Computed values

| Crystal | Functional | Remark | Common logarithm of the apparent Sieverts' law solubility coefficient in mol/(m³ √Pa) |
|---|---|---|---|
| H in Mo containing 220 ppm Rh at 100 °C | PBE with harmonic solubility and trapping | - | -7.89 |
| H in the Rh matrix with 8000 ppm Cu solute at +0.7 GPa and a temperature of 145 °C | PBE with harmonic solubility and trapping | positive pressure is hydrostatic tension | -2.77 |
| H in Pd containing 8 ppm of vacancies at 125 °C | PBE with harmonic solubility and trapping | - | 2.05 |
| H in the Rh matrix with 10000 ppm Ti solute at +1.5 GPa and a temperature of 150 °C | PBE with harmonic solubility and trapping | positive pressure is hydrostatic tension | -2.64 |
| H in W with 100 ppm Hf at 285 °C | PBE with harmonic solubility and trapping | - | -9.28 |